Computed values

Crystal & Symmetry & Case & Theory & Remark & Result \\
\hline
monoclinic HfO2 & P21/c & Lu on Hf's site next to W on Hf's site, charge 0, spin 1/2, about C1 symmetry, nucleus: Lu with 7 O at 2.14 to 2.33 Å, part of the defect, 3.3 Å from the atom with the most spin & DD-PBE0 on HSE06 geometries & - & net spin on the atom (in its Voronoi cell) 0.001 electrons \\
Au monomer at a close-packed step on Nb(110) & - & - & DFT (PBEsol) & the same calculation in r2SCAN+rVV10 missed its lab check on barriers & hopping barrier on the upper terrace 0.382 eV; hopping barrier along the step's foot 0.401 eV; barrier for descending the step by a hop, from its upper edge 0.490 eV; Ehrlich-Schwoebel barrier by a hop (descent saddle less terrace saddle) 0.240 eV; barrier for descending the step by exchange, from its upper edge 0.813 eV; Ehrlich-Schwoebel barrier by exchange (descent saddle less terrace saddle) 0.563 eV \\
amorphous ZrO₂ film on amorphous Al₂O₃ & - & O vacancy (charge +2; 4.2 Å into the amorphous ZrO2 from the interface; nearest its centre are O at 1.6 Å, O at 1.8 Å and Zr at 2.0 Å) in a stack & PBEsol on HSE06 geometries & atoms' shifts narrowly missed their lab check; one small model of the interface; includes a wider rearrangement of the stack; atoms move off their sites & initial-state Zr 3d binding-energy shift caused by the defect (one atom 3.6 Å from the defect's centre) 0.34 eV; initial-state O 1s binding-energy shift caused by the defect (one atom 3.7 Å from the defect's centre, the 3rd highest in value of 3 sorts there) 0.01 eV; initial-state O 1s binding-energy shift caused by the defect (one atom 3.7 Å from the defect's centre, the 2nd highest in value of 3 sorts there) 0.29 eV; initial-state O 1s binding-energy shift caused by the defect (one atom 3.7 Å from the defect's centre, the highest in value of 3 sorts there) 0.53 eV \\
HF attack on the germanium model cluster Ge(GeH₃)(OH)₂-GeH₃ with Ge–Ge bond rupture in aqueous solution & - & explicit solvation by 2 extra waters, 1 molar etchant, direct channel, not via an adduct & ωB97M-V/SMD//B3LYP-D4 & this method missed its lab check & Gibbs energy of the reactant complex relative to the separated reactants (25 °C) 17.6 kJ/mol; Gibbs energy of the first transition state relative to the separated reactants (Ge-F forms, Ge-Ge breaks and 2 H transfers, 25 °C) 137.7 kJ/mol; Gibbs energy of the intermediate relative to the separated reactants (with the bond broken and a new group on the center, 25 °C) 126.7 kJ/mol; Gibbs energy of the product complex relative to the separated reactants (25 °C) -5.1 kJ/mol \\
amorphous In-Ga-O with In:Ga = 1:2 & - & In atom (bonded to 5 O at 2.05 to 2.29 Å), quenched structure 8, no defects & r²SCAN with semicore states & such values missed their lab check, which had only other elements; a learned potential made the glass & quadrupole coupling C_Q of ¹¹⁵In -93 MHz \\
β-N₄Si₃ & - & Rhᵢ defect, charge -2, spin 1/2, about C3h symmetry, nucleus: Si with 4 N at 1.73 to 1.75 Å, 3.08 Å from the atom with the most spin, mean of 6 alike & DD-PBE0 on HSE06 geometries & this charge is never the stable one & net spin on the atom (in its Voronoi cell) 0.004 electrons \\
one extra Ni atom in 7% F fluorosilicate glass (SiOF) & - & total charge +1, sample mean over the set of cells & DD-PBE0 on r²SCAN geometries & not checked against measurements; the glass is a bond-switching model & barrier to migrate 10 Å from its lowest site 0.63 eV \\
V_Ga–3H near the a-Al₂O₃/a-InGaZnO₄ interface & - & d_int = 2.2 Å (in a-InGaZnO₄, from interface #1) & HISS & one site in one model; includes a wider rearrangement of the stack; an unsure charge correction; not checked against measurements & binding energy (positive if bound) relative to 3 free H atoms (Fermi level at the VBM of amorphous InGaZnO4) 14.87 eV \\